Computed values

aqueous cleavage of the Si-O bond of Si(OH)3-OAl(OH)3⁻ (a cluster model of a silicate of Al) by water (helped by H3PO4), 1 M etchant, 3 more waters treated explicitly, associative channel | ωB97M-V/SMD//B3LYP-D4 (remark: this method missed its lab check; includes the metal's uptake of water; the metal may hold too few waters; forms with a further bridge, which can be much lower, were left out) | Gibbs free energy of the reactant complex relative to the separated reactants at 25 °C: -15.1 kJ/mol | G(INT2, adduct) − G(separated reactants) at 25 °C: 41.6 kJ/mol | relative free energy of the product complex (PC) at 25 °C, with the sum of the isolated reactants set to zero: -4.6 kJ/mol
the reaction SiH3Cl* → SiH3* + Cl* on Si-terminated Mo3Si(110) precovered with 7.4 Br per nm², 1.35 nm² cell | harmonic transition-state theory on r2SCAN+rVV10//rev-vdW-DF2 (remark: the same calculation in rev-vdW-DF2 missed its lab check on clean surfaces' barriers; the layer rearranges into a higher form than its reference, and a lower one may exist) | lg(k_fwd/s⁻¹) at 200 °C: -2.9 | lg(k_fwd/s⁻¹) at 300 °C: -0.6 | lg(k_fwd/s⁻¹) at 400 °C: 1.0 | log10 of the reactive sticking coefficient at 300 °C, neglecting site blocking by the layer: -13.3
hydrogen-passivated Si(100)-2×1 surface with one H bonded to each dimer Si atom, reaction Si-H* + BCl3 → Si-Cl* + BHCl2 (ligand's swap with surface hydrogen), slab area 1.18 nm² per cell | HSE06-D3(BJ)//r2SCAN+rVV10 with a ωB97M-V cluster correction (remark: not checked against measurements) | ΔE‡ relative to the adsorbed reactants: 0.68 eV | transition-state energy relative to the separated reactants: 0.33 eV | reverse barrier height measured from the adsorbed product state: 0.78 eV | maximum rise in energy from any state to a later one on the full reaction and desorption profile: 0.68 eV
GaAs, substitutional antimony on the gallium site (Sb_{Ga}), net magnetization 0 μB (q = +2), 1 μB (q = +1) | HSE06 + one-dimensional multiphonon theory (remark: other routes probably dominate; such values missed their lab check badly, and real capture can be far faster) | direct MPE hole capture cross section at 300 K (initial charge +1): 7e-24 cm² | direct MPE hole capture cross section at 450 K (initial charge +1): 4.4e-22 cm² | hole capture coefficient C_p at 300 K by direct multiphonon capture, initial charge state +1: 1.1e-16 cm³/s | local Arrhenius activation energy of the cross-section for capturing a hole at charge +1, near 300 K: 0.27 eV
hydroxylated α-Al₂O₃ substrate, (0001) face, bridging OH site density 15.3 nm⁻², reaction O-H* + VOCl3 → O-VOCl2* + HCl (first ligand exchange), periodic surface cell, 1.37 nm² | HSE06-D3(BJ)//r2SCAN+rVV10 (remark: r2SCAN+rVV10 missed its lab check on barriers; a higher saddle may lie on the way; the path ends above the lowest product, and the step's own rise may be far lower; the saddle covers only a later part of the step) | maximum uphill energy along the full pathway through desorption, from any state to any later one: 0.61 eV
perovskite SrTiO₃/SrHfO₃ (001) superlattice, 3 then 1 cation planes, unstressed, s.g. Pc, a ≤ b in pseudocubic axes | r2SCAN+rVV10 (remark: not checked against measurements; functionals disagree on how polar it is; its symmetry isn't settled; omits the quantum motion that keeps real SrTiO3 non-polar) | site-averaged Ti polar displacement δ_a: 0.077 Å | mean Ti polar displacement along the b axis: 0.077 Å | polar displacement parallel to c averaged over titanium sites: 0.003 Å
pristine Mo(110), C atom (bonded to H and 2 C, and to Mo of the surface; C-C 1.47 Å, C-surface Mo 2.25 Å; one of 2 alike) of intact adsorbed (benzene)(1,3-cyclohexadiene)ruthenium, surface concentration Γ = 0.89 nm⁻² | r2SCAN on r2SCAN+rVV10 geometries (remark: partly dissociated, with a bond stretched by over 18%) | Bader atomic charge q(C) in the electronic ground state: -0.16 e | q_Bader(C) with the core hole (hole charge included): -1.20 e | Bader electron gain ΔN of the adsorbate in response to core ionization (overestimates the transferred charge): 0.88 | initial-state ΔBE(C 1s) range across like atoms (max − min): 0.19 eV
Si–N scission by HF(aq) at Si(OH)₂-NH in cyclo-Si(OH)₂NH(SiH₂NH) (Si3N4 cluster model), with 3 extra water molecules treated explicitly, 1 mol L⁻¹ etchant, direct pathway involving no adduct | DLPNO-CCSD(T)/CBS//B3LYP-D4 plus ωB97M-V/SMD solvation (remark: this method missed its lab check; ωB97M-V's Si-N barriers are far below those from measured etch rates) | effective activation Gibbs energy at 25 °C (maximum rise above the lowest preceding minimum, reactants included): 28.6 kJ/mol | log10(k_Eyring/s⁻¹) per bond at 25 °C with 1 mol/L etchant: 7.8
InGaZnO₄ (space group R3m) doped with 1.4×10²¹ cm⁻³ Re on 11.1% of the Zn sites, crystal with Ga and Zn in separate layers, ordered array of neutral dopants, lattice fixed at undoped r2SCAN, site symmetry 1, no SOC | HSE06 on r2SCAN geometries (remark: not checked against measurements; another form is close in energy, and other methods may prefer it) | rigid-band E_F − E_CBM of the pure host at equal electron concentration: 1.329 eV | electronic density of states at E_F from the undoped band structure, rigidly filled with the same number of conduction electrons: 2e+21 per eV per cm³
zircon-type ZrSiO₄, interstitial chlorine (Clᵢ) | DD-RSH-CAM (remark: a lower state may be missing; the carriers may be the host's own; a charge may not be stable; this method missed its lab check) | (-1/-2) thermodynamic transition level above the valence band edge: 7.12 eV | (-1/-2) thermodynamic transition level below the conduction band edge: 0.88 eV
InAl₃As₄ (No. 215), substitutional germanium on the indium site (Ge_{In}), alloy with ordered site occupancies | r2SCAN | Bader charge of the Ge atom in charge state +1: 0.55 e
the gas-phase ligand exchange SiH2(CH3)2 + AlH3 → SiH3CH3 + AlH2(CH3) | transition-state theory with Eckart tunneling on CCSD(T)//ωB97X-D3(BJ) (remark: not checked against measurements) | log10 of the high-pressure-limit rate constant (cm³ molecule⁻¹ s⁻¹) at 100 °C: -26.2 | log10 of the high-pressure-limit rate constant (cm³ molecule⁻¹ s⁻¹) at 200 °C: -23.6 | log10 of the high-pressure-limit rate constant (cm³ molecule⁻¹ s⁻¹) at 300 °C: -21.8 | log10 of the high-pressure-limit rate constant (cm³ molecule⁻¹ s⁻¹) at 400 °C: -20.5
the reaction Ru(C2H5)Cp(CO)2* + O* → Ru(C2H4)Cp(CO)2* + OH* on Ru(0001) precovered with 5.0 O per nm², 1.59 nm² cell | harmonic transition-state theory on r2SCAN+rVV10//rev-vdW-DF2 (remark: the same calculation in rev-vdW-DF2 missed its lab check on clean surfaces' barriers; may be too fast, as any rise to the separated fragments isn't counted) | log₁₀(k_1/s⁻¹), forward step, per site with θ = 1 for each adsorbed reactant, T = 200 °C: -3.8 | log₁₀(k_1/s⁻¹), forward step, per site with θ = 1 for each adsorbed reactant, T = 300 °C: -1.0 | log₁₀(k_1/s⁻¹), forward step, per site with θ = 1 for each adsorbed reactant, T = 400 °C: 0.9
tin-doped o-Hf₀.₅Zr₀.₅O₂ (Pbcn), dopant content 6.25% of cation sites, in-plane lattice fixed to the polar phase's (001) plane at 0% biaxial strain, most stable orientation of this phase, one Hf₁₅Zr₁₅Sn₂O₆₄ special quasirandom structure | HSE06 on r2SCAN+rVV10 geometries (remark: not checked against measurements) | ΔE_HOMO relative to the polar Pca2_1 film, aligned at the anions: -0.33 eV | conduction band edge relative to that of the polar Pca21 film, with levels aligned at the anions: 0.01 eV
nitrided SiO2 on Si(001), Si atom (bonded to 2 N at 1.71 to 1.72 Å and 2 Si at 2.32 to 2.37 Å; bonded to the added N; 1.3 Å into the Si from the interface) at a regular Si-Si bond with added N (charge -1; 1.0 Å into the Si from the interface) in a stack | HSE06 (remark: one small model of the interface) | q_Si (IAO, ground state): 0.86 e
Ni in place of Al at the Σ = 5 (310) symmetric tilt grain boundary (tilt axis [001]) in θ-CuAl₂, Γ = 1/0.91 atoms/nm² | r2SCAN (remark: not checked against measurements) | energy change on moving the solute from a substitutional site in bulk CuAl₂ to the most stable segregation site: -0.95 eV
short-circuited Ru(0001)/wurtzite AlN(0001)/Ru(0001) capacitor, 8 cation planes thick, hcp Ru strained to fit the film, abrupt single-domain model, with 1/3 N added for each outermost cation at its top interface, polarized away from the top interface | LDA on r2SCAN+rVV10 geometries (remark: not checked against measurements; sensitive to the k-mesh in the reference capacitor) | top-interface n-type SBH change from its stoichiometric value: -0.48 eV
amorphous In-Ga-Zn oxide (In:Ga:Zn = 10:1:1), O atom (neighbours Ga at 1.84 Å (which has 4 O), Zn at 1.91 Å (4 O), In at 2.13 Å (5 O), In at 2.51 Å (6 O); 2.54 Å from the defect) at an O vacancy with one H 2.5 Å away (charge -1; as H on metal; the missing O was bonded to 2 In and 1 Ga; the metals nearest to the vacant site are In at 1.4 Å, Ga at 1.6 Å, In at 2.2 Å, In at 3.2 Å and In at 3.5 Å) | LAK ΔSCF on r2SCAN geometries (remark: not checked against measurements; a learned potential made the glass; metals trap two of the electrons, and in HSE06 such forms are almost never as stable as charge +1; without the cell's charged background, about 0.2 eV higher per unit of positive charge) | O 1s core-level binding energy shift relative to the O average in the defect-free film: 0.20 eV
amorphous indium gallium zinc oxide with an atomic ratio of In:Ga:Zn = 1:4:1, Ga atom (bonded to 4 O at 1.78 to 1.87 Å) (the higher in coupling of 2 such), quenched structure 5, no defects | r2SCAN (remark: such values missed their lab check; a learned potential made the glass) | quadrupole interaction constant C_Q of the ⁷¹Ga nucleus: -20.9 MHz | EFG asymmetry parameter η: 0.65
ferroelectric o-phase (Pca21) Hf₀.₅Zr₀.₅O₂ (001) layer between two grounded Mo (110) contacts, 8 cation planes thick, ordered alloy, bcc Mo strained to fit the film, abrupt single-domain model, polarization counted from cubic fluorite, with Sr in place of all the outermost cations and 1 O removed for each outermost cation at its top interface, at the top electrode | r2SCAN+rVV10 (remark: this method missed its lab check; includes any change in the interface's bonding) | switching-induced shift of the electron injection barrier (P away from minus toward the electrode): -0.32 eV | effective interfacial screening length: -0.026 Å
AlN, substitutional vanadium on the aluminum site, net magnetization 0 μB (q = +2), 1 μB (q = +1) | DD-r2SCAN | configuration-coordinate difference ΔQ between the q = +2 and q = +1 equilibrium geometries: 0.88 amu^½ Å | largest atom displacement on changing charge state, +2/+1: 0.08 Å
ruthenium interstitial in amorphous As₂Se₃, charge state q = +3, lowest-energy site per supercell, averaged over supercells | r2SCAN (remark: this method missed its lab check; a learned potential made the glass; charge or spin leaves the guest in some cells; the guest binds to a flaw of the glass in some cells) | separation of the ruthenium atom from its closest neighbor: 2.42 Å
In/La co-substituted wurtzite AlN with cation-site fractions of 16.7% In and 16.7% La, fully relaxed Al₃₂In₈La₈N₄₈ supercell, one special quasi-random structure | PBEsol (remark: the same calculation in HSE06 missed its lab check) | theoretical E_g (counting any defect levels): 1.6 eV
α-quartz SiO₂ (No. 154), substitutional nitrogen on the oxygen site complexed with substitutional gallium on the silicon site (N_{O}–Ga_{Si}), ground-state structure at each charge state q | HSE06 (remark: the supercell may bias an open shell's anisotropy; depends on the cell's size; not checked against measurements) | shift of the defect formation energy on -1.5% hydrostatic volume change, q = +1, Fermi level pinned at the valence band maximum: -13 meV | shift of the defect formation energy on +1.5% hydrostatic volume change, q = +1, Fermi level pinned at the valence band maximum: 24 meV | E_form(ε_biax = -2%) − E_form(ε_biax = 0), (001) plane, q = +1, E_F = E_V: 92 meV | E_form(ε_biax = +2%) − E_form(ε_biax = 0), (001) plane, q = +1, E_F = E_V: -51 meV | E_form(ε = -1%) − E_form(ε = 0), uniaxial σ ∥ [100], q = +1, E_F = E_V, lowest-energy orientation: -69 meV | E_form(ε = +1%) − E_form(ε = 0), uniaxial σ ∥ [100], q = +1, E_F = E_V, lowest-energy orientation: -85 meV
the reaction CH3CHCH* → CH3CCH* + H* on Ni/Si-terminated NiSi(010) (axes b < a < c) | rev-vdW-DF2 (remark: not checked against measurements) | reaction energy for separately adsorbed reactants and products: -0.14 eV
thermal ALD of IrAl on Al/Ir-terminated IrAl(110) from Ir(C2H4)2Cp, then Al(C2H5)3, doses: 10 Pa for 2 s then 100 Pa for 10 s, with 5 s purges | a mean-field microkinetic model on optB88-vdW//rev-vdW-DF2 (worse than guessing on published processes) (remark: this model missed its lab check; the model has no sink for the precursor's carbon, so any that stays limits growth; no growth of IrAl; that may be false, as this functional puts deposition too far uphill) | net Al loading per cycle at T = 100 °C: 0.00 atoms/nm² | net Ir loading per cycle at T = 100 °C: 0.00 atoms/nm²
TiN/o-Hf₀.₅Zr₀.₅O₂/TiN stack in short circuit ((001)-oriented Pca2_1 film, Ti-terminated (111) electrodes), 8 cation planes thick, ordered alloy, rock-salt TiN strained to fit the film, abrupt single-domain model, polarization counted from cubic fluorite, with W in place of all the outermost cations and 1 O added for each outermost cation at its top interface, polarized toward the top interface, at the interface that the polarization points toward | r2SCAN+rVV10 (remark: not checked against measurements; the film reconstructed here) | 2D density of O(film)···Ti(electrode) close contacts: 35.3 per nm² | length of the shortest contact between oxygen in the film and titanium in the electrode: 1.89 Å | average O(film)–Ti(electrode) contact distance: 2.08 Å | 2D density of W(film)···Ti(electrode) close contacts: 25.2 per nm² | length of the shortest contact between tungsten in the film and titanium in the electrode: 2.70 Å | average W(film)–Ti(electrode) contact distance: 3.39 Å
ZrO₂(001) (monoclinic, hydroxylated, 7.5 bridging OH/nm²), band of the bend of OH bonded to two Zr (the highest in wavenumber of 4 such; one mode per cell) at the reacting site after the step O-H* + HfCl4 → O-HfCl3* + HCl, supercell cross-section 1.1 nm² | PBEsol (remark: such values missed their lab check in r2SCAN+rVV10; the product may have lower forms) | harmonic vibrational frequency: 1172 1/cm
the reaction CHC* → C2* + H* on Si/Ti-terminated Ti5Si3(0001) | harmonic transition-state theory on rev-vdW-DF2 (remark: this method missed its lab check on barriers; the program warned about an electronic state; an adsorbed atom has sunk below the surface) | log10 k_b (s⁻¹ per site, unit coverages) at 300 °C: -10.6
clean CoSi₂(111) surface with Si–Co–Si trilayer termination, surface Co atom (bonded to 7 Si, and to Hf of the adsorbate; 0.5 Å below the adsorbate-free surface's top heavy atom) beside intact adsorbed HfI4, surface concentration Γ = 0.91 nm⁻² | PBEsol ΔSCF on r2SCAN+rVV10 geometries (remark: its lab check passed, but had no case like this; its calibration, in a metal, may not carry over; at best metastable, as a reacted form is lower) | Co 2p3/2 BE (vs. E_F, one-point calibration to experiment): 778.77 eV
Mg₃CdTe₄ (No. 215), substitutional lithium on the magnesium site (Li_{Mg}), alloy with ordered site occupancies | DD-RSH-CAM (remark: spin-orbit coupling matters here, and is left out; this method missed its lab check) | (+1/-1) thermodynamic transition level above the valence band edge: 0.69 eV | (+1/-1) thermodynamic transition level below the conduction band edge: 2.66 eV
amorphous oxide of In and Zn in the atomic ratio 1:1, In atom (bonded to 4 O at 2.06 to 2.09 Å), quenched structure 5, no defects | HSE06 on r2SCAN geometries (remark: such values missed their lab check, which had only other elements; a learned potential made the glass) | ¹¹⁵In NMR quadrupolar coupling parameter C_Q: -219 MHz